r2SCAN+rVV10 predicts that SrCo₂SiP (I4mm, tetragonal) has a calculated density of 5.43 g/cm3, an E_coh per atom of 4.71 eV atom⁻¹ and a DOS at the Fermi level of 0.422 per eV per atom. DFT (r2SCAN) predicts that ThMgTl intermetallic (P-62m, hexagonal) has a calculated density of 9.32 g/cm3, a formation energy with respect to competing phases of 9 meV/atom, an E_coh per atom of 3.45 eV atom⁻¹ and a DOS at the Fermi level of 0.49 per eV per atom. r2SCAN+rVV10 gives SnAs2Se4 (R-3m) a calculated density of 5.79 g/cm3, a formation energy with respect to competing phases of 80 meV/atom and an E_coh per atom of 3.09 eV atom⁻¹. r2SCAN+rVV10 predicts that Sr₃SiI₂ (Immm, orthorhombic) has a calculated density of 4.04 g/cm3, a formation energy with respect to competing phases of 20 meV/atom and an E_coh per atom of 3.51 eV atom⁻¹. DFT (r2SCAN) predicts that SnO₂ (stannic oxide) (I4/m, tetragonal) has a calculated density of 5.53 g/cm3, a formation energy with respect to competing phases of 107 meV/atom and an E_coh per atom of 4.74 eV atom⁻¹. Measurements on SnO2 (phase not stated) find a density of 6950 kg/m³ (tetragonal). Measurements on SnO2 (tetragonal, P42/mnm) find a cohesive energy of 4.7372 eV per atom (0 K). r2SCAN+rVV10 predicts that CsInSBr₂ (Cmce, orthorhombic) has a calculated density of 4.23 g/cm3, a formation energy with respect to competing phases of 61 meV/atom and an E_coh per atom of 3.22 eV atom⁻¹. r2SCAN+rVV10 gives LuCl₃ (lutetium(III) chloride) (P6₃/m, hexagonal) a calculated density of 4.84 g/cm3, a formation energy with respect to competing phases of 46 meV/atom and an E_coh per atom of 4.71 eV atom⁻¹. As measured, LuCl3 (C2/m) has a density of 3.98 g/cm³ (given as specific gravity). r2SCAN+rVV10 gives Ga₄Te₇Cl₂ (P2/m, monoclinic) a calculated density of 5.15 g/cm3, a formation energy with respect to competing phases of 11 meV/atom and an E_coh per atom of 3.03 eV atom⁻¹.